We ran HSE on tetragonal K₃InBr₄ [I4/mmm, #139] and found that its calculated band gap is 3.19 eV. When an orthorhombic CdHgSSe(100) slab [Pmn2₁, #31] (8.5 Å film) is calculated with HSE, the calculated band gap is 2.03 eV. When a cubic HfFeIrGa(110) slab [F-43m, #216] (8.7 Å film) is calculated with r²SCAN, the calculated band gap is 0.00 eV. We ran HISS on a tetragonal ScRu₂P₂(100) slab [I4/mmm, #139] (7.9 Å film) and found that its calculated band gap is 0.00 eV.